crystal; system; method; remark; result
single Ni atom on free-standing ML 1H-WS2 with an in-plane S divacancy, both vacancies in the top face at adjacent sites; as adsorbed, incident from above; r²SCAN+rVV10; -; "Bader partial charge of nickel -0.06 e; m_Hirshfeld(Ni) 0.00 μ_B; M_tot 0 μ_B; distance of closest approach between Ni and W atoms 2.44 Å"
InGaZnO4 with an amorphous structure; "Zn atom (bonded to 4 O; 3.27 Å from the defect) at an O vacancy (charge 0; the missing O was bonded to 1 Ga and 2 Zn; nearest metals Zn at 1.6 Å, Ga at 1.7 Å, Zn at 1.8 Å, Zn at 2.7 Å and Zn at 3.3 Å)"; DFT-r2SCAN; "such values missed their lab check; a learned potential made the glass"; "C_Q(⁶⁷Zn) -13.5 MHz; EFG asymmetry parameter η 0.25"
the aqueous oxidation of the Ge-Si bond of Ge(SiH3)(OH)2-SiH3 (a cluster model of SiGe) by H2O2; 3 further explicit waters, etchant at 1 mol/L, multistep oxidation; ωB97M-V/C-PCM//B3LYP-D4; "this method missed its lab check; ωB97M-V's barriers for Ge and SiGe are far above those from measured etch rates"; "Gibbs free energy of activation ΔG‡ at 25 °C for the greatest climb from the reactants or any previously reached minimum 86.0 kJ/mol; log10 of the pseudo-first-order Eyring rate constant per bond in s⁻¹ at 25 °C and 1 mol/L etchant -2.3"
gas-phase dissociative ionization e⁻ + Si(NMe2)2(OiPr) → Si(NMe2)2 + OiPr⁺ (rearranged) + 2 e⁻; -; PBE0-D3(BJ)//ωB97X-D3(BJ); not checked against measurements; reaction threshold energy from thermochemistry at 0 K 8.61 eV
anatase polymorph of TiO2 with 1 O-site vacancy and substitution of 2 Ti by Er per 12 formula units; most stable arrangement identified, P1 cell fully relaxed at 0 GPa, ideal anatase axis convention with a ≤ b; DFT (LDA); not checked against measurements; "a-axis length 3.757 Å; cell parameter along the b axis 3.811 Å; unit-cell edge length c 9.911 Å; V per formula unit 35.47 Å³; maximum deviation of the cell angles from 90° 0.4 °"
OH-terminated m-HfO2(-111) (terminal OH: 2.3 nm⁻², bridging OH: 2.3 nm⁻²); "Cl atom (in Cl5Si2; bonded to Si; Cl-Si 2.17 Å) of reacted Si2Cl6 (split into Cl5Si2 (on Hf and O) and Cl (on Hf)), adsorbate coverage of 0.76 per nm²"; PBEsol ΔSCF on r²SCAN+rVV10 geometries; "not checked against measurements; other products may be lower"; Cl 2p3/2 XPS chemical shift referenced to the Cl atom bonded to Si in the free Si2Cl6 molecule -3.05 eV
m-zirconium oxide; titanium atom occupying a zirconium lattice site, charge +2, spin 1, about C1 symmetry, nucleus: O with 1 Ti at 1.89 Å and 2 Zr at 2.21 to 2.41 Å, 2.54 Å from the atom with the most spin; DFT-HSE06; a lower, rearranged state exists; p-orbital spin population in the atom's PAW sphere 0.251 electrons
polar orthorhombic (Pca2_1) ZrO2, Al on 12.5% of cation sites, Ti on 6.25% of cation sites, compensating O vacancies on 3.12% of O sites; at zero stress, single quasirandom Zr26Al4Ti2O62 supercell without domain walls, tensor axes: 1 long axis, 3 along P (P = 0 in fluorite); r²SCAN+rVV10; "not checked against measurements; uncertain, as one strain is very soft"; "piezoelectric tensor component d33 -4.6 pm/V; piezoelectric tensor component d31 -3.9 pm/V; piezoelectric tensor component d32 -1.3 pm/V; piezoelectric tensor component d15 -5.9 pm/V; piezoelectric tensor component d24 5.1 pm/V"
Gd-substituted wurtzite Al0.67Sc0.33N (2.08% cation-site substitution); stress-free, Al31Sc16GdN48 SQS supercell, one configuration; r²SCAN+rVV10; -; "ECN(Al) 4.0; mean bond length at Al sites 1.910 Å; ECN(Sc) 4.0; mean bond length at Sc sites 2.076 Å; ECN(Gd) 3.9; mean bond length at Gd sites 2.220 Å"
organosilicate glass (SiCOH) with CH2 as a quarter of its bridges (modelled as Si32C16O48H32); reaction Si-O + NH3 → Si-NH2 + H-O of one molecule with one Si-O bond, at one 1.62 Å bond picked for a low transition state, with the attacked Si bonded to 4 O, and the leaving O to 2 Si at an angle of 135° to the bond, in the product; r²SCAN+rVV10; the glass is a bond-switching model; "partial charge of the attacked silicon from Bader analysis 3.23 e; AIM charge on the departing oxygen atom -1.50 e; net atomic charge of the molecule's N from Bader analysis -1.60 e; Bader charge of the transferred hydrogen 0.65 e"
transformation of surface-bound Ti(NH3)F3 into surface-bound Ti(NH2)(HF)F2 on the nitrogen/titanium-terminated (100) face of TiN; -; harmonic transition-state theory on r²SCAN+rVV10//rev-vdW-DF2; "the same calculation in rev-vdW-DF2 missed its lab check on barriers; no saddle, and the path may rise further"; "log10 k_fwd (s⁻¹) at 200 °C -1.7; log10 k_fwd (s⁻¹) at 300 °C 0.9; log10 k_fwd (s⁻¹) at 400 °C 2.6; log10(k_−1/s⁻¹), reverse step, T = 300 °C 13.0"
gaseous BrF3⁻; doublet, anion of: bromine trifluoride; ωB97X-D3(BJ); -; "minimum center–ligand bond length r(Br–F) 1.906 Å; longest Br–F distance from the central atom to a ligand 2.209 Å; minimum F-Br-F angle 91 °; maximum F–Br–F valence angle 177 °"
Rh(111)/w-AlN(0001)/Rh(111) capacitor in short circuit; ferroelectric: 8 cation layers, single domain, electrodes: FCC Rh strained to the ferroelectric, interfaces: abrupt; PBEsol in Quantum ESPRESSO on r²SCAN+rVV10 geometries; not checked against measurements; out-of-plane electric field in the film (negative when opposite to the polarization) -0.3 MV/cm
ZnCl2* on Ru(0001); -; rev-vdW-DF2; "this method missed its lab check; some starts fell apart, so it may be short-lived"; "adsorption energy ΔE_ads (exothermic negative) -1.94 eV; ΔEf (vs. Zn(s), HCl(g), H2(g)) -2.73 eV"
initially clean Al(100) after adsorption of 9.4 F atoms per nm²; removal of one surface atom as AlF3(g), 1.27 nm² surface cell; r²SCAN+rVV10; "not checked against measurements; a rebuilt layer, which a real surface needn't reach; an upper bound"; minimum removal energy over the sites sampled, any ligands coming from the surface 2.52 eV
pristine cobalt (0001) substrate; "O atom (in Cl2MoO; bonded to Mo, and to 2 Co of the surface) of the adsorbed product of the step MoO2Cl2 → MoOCl2* + O*, adsorbate coverage of 1.19 per nm²"; RPBE ΔSCF on r²SCAN+rVV10 geometries; "not checked against measurements; the product may have lower forms"; O 1s binding energy plus the adsorbate-free surface's work function minus the 1s binding energy of O bonded to Mo in gaseous MoO2Cl2 -2.79 eV
gaseous IrCl; -; PBE0-D3(BJ); spin-orbit coupling is treated only roughly; "dipole moment 2.89 D; energy of the highest-lying occupied molecular orbital -6.76 eV; calculated ΔE_HOMO-LUMO 3.25 eV; zero point energy 2.4 kJ/mol; molar entropy under standard conditions of pressure, 298 K 256 J/(mol K); harmonic IR peak position of the most intense band 406 cm⁻¹"
single Mo adatom on Cu(111) with Ni in a quarter of its top layer; -; r²SCAN+rVV10; "not checked against measurements; the added element's arrangement is assumed"; Ea for hopping along the fast-diffusion direction 0.381 eV
adsorption structure of MoO2Cl2 on bare, non-hydroxylated β-Ga2O3(010); 0.73 intact molecules per nm²; r²SCAN+rVV10; "the surface is metastable, as it has a lower form; at best metastable, as a reacted form is lower in r2SCAN+rVV10"; "distortion energy of the surface on adsorption 2.95 eV; adsorbate strain energy (distortion/interaction analysis) 3.88 eV; interaction term of the adsorption energy, with adsorbate and surface in their deformed geometries -10.16 eV; Ec^nl contribution to E_ads -0.52 eV; ZPE change on adsorption 0.05 eV; top harmonic vibrational wavenumber of the adsorbate 1025 cm⁻¹"
zincblende Si0.5Ge0.5; mercury atom occupying a silicon lattice site, alloy with ordered site occupancy, spin-only moment 1 μ_B at charge state -1, 0 μ_B at charge state -2; HISS; such values missed their lab check; "E_rel (q = -1, from the q = -2 geometry) 0.15 eV; Huang–Rhys factor in charge state -1, starting from the geometry of charge state -2 9.3; ħΩ (charge -1, -1/-2 configuration coordinate) 16 meV; E_rel (q = -2, from the q = -1 geometry) 0.17 eV; Huang–Rhys factor in charge state -2, starting from the geometry of charge state -1 9.1; ħΩ (charge -2, -1/-2 configuration coordinate) 18 meV"
free-standing (101) slab of polar orthorhombic (Pca21) Hf0.5Zr0.5O2 with 8 cation layers; polar c axis, alternating Hf/Zr planes, 3 × (O → 2 F) per 37 Å² surface cell on each side; PBEsol on r²SCAN+rVV10 geometries; not checked against measurements; "energy of the parent bulk crystal relative to the bulk monoclinic (P21/c) phase 55.2 meV per cation; ΔE_vac (P+ surface minus P− surface) -0.87 eV"
the gas-phase reaction SiI3N(C(CH3)(NCH3))(CH3) → CH3NC(CH3)NCH2 + SiHI3; -; transition-state theory on PBE0-D3(BJ) with Lindemann falloff; the same calculation in ωB97M-V missed its lab check on main-group rates; base-10 logarithm of the reaction rate constant in s⁻¹ at 300 °C in N2 at 100 Pa -8.6
(La, Ga) co-substituted perovskite CaTiO3 (4 La on Ca sites and 4 Ga on Ti sites per 8 formula units); single quasirandom supercell, lattice fixed at its zero-stress parameters, P1 symmetry, a ≤ b ≤ c in pseudocubic notation, single-domain state at 0 K; DFT-PBEsol; "the same calculation in r2SCAN+rVV10 missed its lab check; the perovskite cell's tilts and polarity may come from its cation order; the cell is polar, so this may be a frozen ferroelectric's response; r2SCAN+rVV10 overestimates undoped CaTiO3's permittivity"; "smallest principal component of the static permittivity tensor 44.5; middle eigenvalue of ε_static 67.0; maximum principal static relative permittivity 115"
isolated system of one neutral cobalt atom and one neutral xenon atom; lowest electronic state found, head-on collision, vs. center-of-mass energy; scalar-relativistic ωB97M-V; not checked against measurements; "turning-point distance for a collision energy of 1 eV 2.327 Å; turning-point distance for a collision energy of 3 eV 1.968 Å; turning-point distance for a collision energy of 10 eV 1.653 Å; turning-point distance for a collision energy of 30 eV 1.390 Å; turning-point distance for a collision energy of 100 eV 1.103 Å; turning-point distance for a collision energy of 300 eV 0.870 Å"
the reaction CH2CHCH2* + O* → CH2CHCH* + OH* on Ir(111); -; r²SCAN+rVV10//rev-vdW-DF2; "the same calculation in rev-vdW-DF2 missed its lab check; a lower path, on which other bonds change too, may exist"; activation energy Ea (reference: reactants adsorbed separately) 1.49 eV
single adsorbed Rh atom on Rh(111) surface-alloyed with Pd to 25% of the top layer; -; DFT-PBEsol; "the same calculation in r2SCAN+rVV10 missed its lab check on metal adatoms; functionals disagree on its spin; the added element's arrangement is assumed"; E_ads (vs. isolated atom, negative = bound) -5.018 eV
cleavage of the AsCl2–O bond in gas-phase AsOCl2; -; ωB97M-V//ωB97X-D3(BJ); not checked against measurements; 0 K bond dissociation energy 3.20 eV
α-cristobalite SiO2(101) with 4.9 single silanols per nm²; "band of the Si-O stretch of OH bonded to Si (mixed with the bend of OH bonded to Si; motion of the slab's own bonds; 4 modes per cell) at the reacting site before the step O-H* + GaMe3 → O-GaMe2* + CH4, 1.6 nm² cell"; DFT-PBEsol; such values missed their lab check in r2SCAN+rVV10; mean harmonic wavenumber weighted by IR intensity 905 cm⁻¹
Al2O3 on GaN(0001); "Al atom (bonded to 4 O at 1.73 to 1.81 Å; 1.8 Å from the defect's centre; 1.5 Å into the amorphous Al2O3 from the interface at the Ga face (0001) of GaN) at an O vacancy (charge +2; 2.7 Å into the amorphous Al2O3 from the interface at the Ga face (0001) of GaN) in a stack"; r²SCAN ΔSCF on HSE06 geometries; "atoms' shifts narrowly missed their lab check; one small model of the interface; the glass has partly ordered; includes a wider rearrangement of the stack; atoms move off their sites; the frozen core made Al's shifts 12% off in test molecules"; defect-induced shift in the Al 2p binding energy of the same atom 0.25 eV
an intermediate of the gas-phase ligand exchange RhCl(PF3)2 + BH3 → RhH(PF3)2 + BH2Cl; singlet, with both the old and the new bonds; PBE0-D3(BJ)//ωB97X-D3(BJ); not checked against measurements; relative enthalpy ΔH at 298 K (isolated reactants taken as zero) -183.7 kJ/mol
[Ge(C3H2O4)2(H2O)2] in water; "octahedral, singlet, ligand bound by 4 carboxyl O; ligand, in any protonation state: malonate"; B3LYP-D4/C-PCM with no outer waters; -; "minimum Ge–O_carboxyl bond distance 1.855 Å; d_max(Ge–O_carboxyl) 1.866 Å; r(Ge–O_water) 2.006 Å"
dissociative electron attachment to gas-phase MoOCl2 yielding Cl⁻ and MoOCl; -; PBE0-D3(BJ)//ωB97X-D3(BJ); not checked against measurements; reaction threshold energy from thermochemistry at 0 K 0.86 eV